DFT results

reaction MoO2Br2* + Al* → MoO2Br* + AlBr* on the Mo(321) surface; rev-vdW-DF2 (remark: this method missed its lab check; the barrier may be too low, as DFT didn't follow the whole path); activation energy E_a (reference: reactants adsorbed separately): 0.66 eV
Si0.5Ge0.5(100)-(2×1):H with one H per dimer atom, C atom (in C5H9O2; bonded to H, O and 2 C) of reacted acetylacetone (enol) (turned into C5H9O2 (with H from the slab, on Si)), coverage 0.82 per nm²; PBEsol ΔSCF on r2SCAN+rVV10 geometries (remark: one random arrangement of the alloy; other products may be lower); C 1s BE (vs. E_vac of the adsorbate-free surface, one-point calibration to experiment): 290.92 eV
third transition state in the aqueous cleavage of the Si-N bond of Si(OH)3-NH2 (a cluster model of silicon nitride) by acid hydrolysis with H3O⁺, 6 further explicit waters, etchant at 1 mol/L, associative path; at this point: Si-N breaks; ωB97M-V/SMD//B3LYP-D4; Wiberg bond order (WBO) of the silicon–nitrogen bond to the leaving group: 0.16; central Si atomic charge (IAO): 1.91 e; leaving-nitrogen IAO charge: -0.82 e
gas-phase ligand redistribution reaction Si(CH3)3(N(CH3)2) + AlH3 → SiH(CH3)2(N(CH3)2) + AlH2(CH3); ωB97M-V//ωB97X-D3(BJ) (remark: not checked against measurements); singlet TS enthalpy relative to isolated reactants (T = 298 K): 66.5 kJ/mol
CrB-type ScSi in Cmcm, r2SCAN structure, axes c < a < b; HSE06; Fermi velocity averaged over the Fermi surface: 5.92 ×10⁵ m/s
bare TiN(100), reaction MoF6 → MoF5* + F* at a full inhibitor layer of bis(dimethylamino)dimethylsilane (bound by SiMe2(NMe2)2 → SiC4H12N* + C2H6N*; 1.1 per nm²), 1.78 nm² cell, gas at 10 Pa; transition-state theory on optB88-vdW//r2SCAN+rVV10 (remark: not checked against measurements; from a constrained structure, not a true saddle; its electronic state is in doubt; with estimated vibrations); Arrhenius activation energy referenced to the adsorbed state at 400 °C: 0.65 eV; log10 of the rate constant from the adsorbed state in s⁻¹ at 400 °C: 8.3; log10 k_r (reverse reaction, k_r in s⁻¹) at 400 °C: -2.8; log10 of the reactive sticking probability at 400 °C: 0.0
wurtzite GaN alloyed with Mg and Hf at 8.33% and 8.33% of the cation sites, respectively, (0001) film at +2% biaxial strain, one quasi-random Ga40Mg4Hf4N48 cell; r2SCAN+rVV10 (remark: not checked against measurements); open-circuit LA velocity along c, v_L^D: 7.08 km/s
a-SiO2 with a Si-CH3 coverage of 4.1 nm⁻², (cyclopentadienyl)tris(dimethylamido)hafnium adsorbed, 1.45 nm² cell; r2SCAN+rVV10 (remark: not checked against measurements; one patch of a glass that a learned potential made; the slab may have a lower form); molecular ΔE_ads (negative for binding): -0.76 eV